{"formula": "monoclinic Si₃Ge₂Sn", "sg": "#6", "case": "neutral missing tin atom (next to 1 Ge and 3 Si), 24-atom cell, from the pure elements", "xc": "rMS-RPBEl", "remark": "doubtful: it includes the strain energy of another functional's geometry", "formation energy [eV]": 1.33}